crystal	system	method	remark	result
rocksalt magnesium monoxide	K_Mg, charge state -1, free-carrier scattering neglected, defect concentration 1 × 10²⁰ cm⁻³	r²SCAN + T-matrix and Boltzmann transport	this method missed its lab check on dopants that give free carriers; the defect's scattering is probably a little low	mean phonon-defect scattering rate (2 THz) 0.30 ns⁻¹; mean phonon-defect scattering rate (3 THz) 1.6 ns⁻¹; mean phonon-defect scattering rate (4 THz) 5.6 ns⁻¹; mean phonon-defect scattering rate (6 THz) 84 ns⁻¹; mean phonon-defect scattering rate (8 THz) 120 ns⁻¹; mean phonon-defect scattering rate (12 THz) 170 ns⁻¹
amorphous Ga-Zn mixed oxide with a molar Ga-to-Zn ratio of 1:2	Zn atom (bonded to 4 O; 3.69 Å from the defect) at an O vacancy holding two H (charge +2; as one H on metal and a hydroxyl; the missing O was bonded to 2 Ga and 1 Zn; nearest metals Ga at 1.8 Å, Ga at 1.9 Å, Zn at 2.3 Å, Zn at 2.7 Å and Zn at 3.6 Å)	LAK on r²SCAN geometries	such values missed their lab check; a learned potential made the glass	quadrupole coupling C_Q of ⁶⁷Zn 10.5 MHz